Simulation summary

- non-crystalline InGaZnO4, Zn atom (bonded to 4 O; to 5 O without the defect; 2.26 Å from the defect) at an O vacancy holding one H (charge +1; as H on metal; the missing O was bonded to 2 In and 1 Zn; nearest metals In at 2.1 Å, In at 2.1 Å, Zn at 2.3 Å, Ga at 2.9 Å and Zn at 3.1 Å): r2SCAN meta-GGA (remark: such values missed their lab check; a learned potential made the glass; the structure isn't a minimum in HSE06) ⁶⁷Zn NMR quadrupolar coupling parameter C_Q -20.6 MHz, η (EFG) 0.56
- amorphous In-Ga-Zn oxide (In:Ga:Zn = 2:1:2), Zn atom (bonded to 5 O; 3.76 Å from the defect) at an O vacancy holding one H (charge -1; as H on metal; the missing O was bonded to 1 In, 1 Ga and 1 Zn; nearest metals Ga at 1.9 Å, Zn at 1.9 Å, In at 2.2 Å, In at 3.5 Å and Ga at 3.5 Å): r2SCAN meta-GGA (remark: such values missed their lab check; a learned potential made the glass; it may ionize in a larger cell; metals trap two of the electrons, and in HSE06 such forms are almost never as stable as charge +1) ⁶⁷Zn NMR quadrupolar coupling parameter C_Q -5.5 MHz, η (EFG) 0.89
- amorphous InGaZnO_x (In/Ga/Zn molar ratio 4/2/3), Zn atom (bonded to 4 O at 1.93 to 2.00 Å) (the higher in coupling of 2 such), defect-free, melt-quenched sample 3: r²SCAN with semicore states (remark: such values missed their lab check; a learned potential made the glass) ⁶⁷Zn NMR quadrupolar coupling parameter C_Q 13.2 MHz
- amorphous InGaZnO_x (In/Ga/Zn molar ratio 1/3/6), Zn atom (bonded to 4 O at 1.86 to 2.04 Å), defect-free, melt-quenched sample 3: HSE06 on r²SCAN geometries (remark: such values missed their lab check; a learned potential made the glass; the sign means little, as η is near 1) ⁶⁷Zn NMR quadrupolar coupling parameter C_Q 19.8 MHz
- amorphous gallium zinc oxide with an atomic Ga:Zn ratio of 1:5, Zn atom (bonded to 4 O; 3.03 Å from the defect) (the higher in coupling of 2 such) at an O vacancy holding two H (charge 0; as two H on metals; the missing O was bonded to 2 Ga and 1 Zn; nearest metals Ga at 1.7 Å, Zn at 1.9 Å, Ga at 2.9 Å, Zn at 3.4 Å and Zn at 3.6 Å): LAK on r²SCAN geometries (remark: such values missed their lab check; a learned potential made the glass; includes a lasting rearrangement of the glass) ⁶⁷Zn NMR quadrupolar coupling parameter C_Q -17.5 MHz
- amorphous indium zinc oxide with an atomic In:Zn ratio of 1:3, Zn atom (bonded to 4 O; 3.90 Å from the defect) at interstitial H (charge +1; as a hydroxyl; nearest metals Zn at 2.3 Å, In at 2.7 Å, Zn at 2.7 Å, Zn at 2.8 Å and In at 2.8 Å): LAK on r²SCAN geometries (remark: such values missed their lab check; a learned potential made the glass) ⁶⁷Zn NMR quadrupolar coupling parameter C_Q -16.6 MHz